DFT results

Q: What does HSE06 on r2SCAN geometries give for the screw-oriented perfect dislocation in cubic Si (#227) (Burgers vector 1/2⟨110⟩, line along ⟨110⟩, core structure: glide set, reconstructed with a double period, dipole array with cores 19 Å apart) (remark: not checked against measurements)?
A: The total dislocation energy per unit length, core plus elastic is 0.932 eV/Å.

Task: estimate the HSE06 at r2SCAN's lattice result for a substitutional Si dopant paired with interstitial C in cubic C (#227) (charge -2, Cs symmetry, local vibrational mode: the 2nd highest of 2).
Answer: harmonic frequency ω 1662 cm^-1

Q: What does CCSD(T)//ωB97X-D3(BJ) give for the gas-phase electron-impact dissociative ionization Al(NCO)<sub>3</sub> + e⁻ → NCO⁺ + Al(NCO)<sub>2</sub> + 2e⁻ (remark: not checked against measurements)?
A: The thermochemical threshold E<sub>th</sub>(0 K) is 17.03 eV.

Task: estimate the scalar-relativistic r2SCAN result for an isolated pair of neutral Cl and Ni atoms (lowest electronic state found, spin-unrestricted).
Answer: ⟨S²⟩(R = 0.5 Å) 0.75, ⟨S²⟩(R = 0.6 Å) 0.75, ⟨S²⟩(R = 0.7 Å) 0.76, ⟨S²⟩(R = 0.8 Å) 0.76, ⟨S²⟩(R = 0.9 Å) 0.76 and ⟨S²⟩(R = 1 Å) 0.76